DFT results

r²SCAN+rVV10 gives inverse trirutile iron tellurate (spin-paired calculation) (remark: doubtful: it includes the strain energy of another functional's geometry) an energy relative to the ferromagnetic start of 246.4 meV per Fe atom.
DFT-PBE gives RbZrFeAs2 [I-4m2, tetragonal] (ferromagnetic (110) sheets with alternating magnetization) (remark: doubtful: it includes the strain energy of another functional's geometry) an energy relative to the ferromagnetic start of 157.2 meV per Fe atom.
DFT-PBE predicts that ZnFe2Se4 [Fd-3m, cubic] (spin-paired calculation) has an energy relative to the ferromagnetic start of 55.37 meV per Fe atom.
DFT-r2SCAN gives BaFe2P2I2 [Immm, orthorhombic] (spin-paired calculation) (remark: doubtful: it includes the strain energy of another functional's geometry) an energy relative to the ferromagnetic start of 354.1 meV per Fe atom.
WC predicts that rhombohedral lanthanum ferrite (ferromagnetic (0001) sheets with alternating magnetization) (remark: doubtful: it includes the strain energy of another functional's geometry) has an energy relative to the ferromagnetic start of -28.46 meV per Fe atom.
PBE+U gives Fe3AsO7 [R3m, rhombohedral] (spin-paired calculation) (remark: doubtful: it includes the strain energy of another functional's geometry) an energy relative to the ferromagnetic start of 2499 meV per Fe atom.
WC gives hematite (ferric oxide) (spin-paired calculation) (remark: doubtful: it includes the strain energy of another functional's geometry) an energy relative to the ferromagnetic start of -419.5 meV per Fe atom.